Formula & Symmetry & Theory & Remark & Result \\
\hline
tetragonal silicon disulfide & I$\bar{4}$2d & PET-OMAD-S (machine-learned potential) & - & lowest zone-center optical phonon frequency (negative if imaginary) 112.5 cm⁻¹ \\
PbSi7 & Cm & r²SCAN & - & crystallographic density D$_{x}$ 3.788 g cm⁻³; mean distance to the closest neighbouring atom 2.380 angstrom; lattice parameter a 13.16 angstrom; b 3.960 angstrom; unit cell dimension c 6.891 angstrom; angle β between the conventional lattice vectors a and c 99.79 deg \\
Pb$_{3}$Te$_{5}$Zn$_{2}$ & I$\bar{4}$m2 & PBEsol & - & volume 37.6 Å3/atom \\
Au$_{3}$Hf$_{2}$Mg & P4/mmm & HSE06 & - & lowest zone-center optical phonon frequency (negative if imaginary) 47.95 cm⁻¹ \\
YSc2Cu3O6 & C2/m & r²SCAN & - & enthalpy of formation -2.59 eV per atom \\
LiMgPtSn & F$\bar{4}$3m & r²SCAN & - & enthalpy of formation -0.71 eV per atom \\
BBr$_{2}$MgO$_{3}$TlZn & R3 & r²SCAN & - & static dielectric constant κ 7.0 \\
C$_{3}$FLaLiO$_{9}$Y & P3m1 & TASK & doubtful & orientationally averaged effective hole mass (harmonic average) 1.884 m_0 \\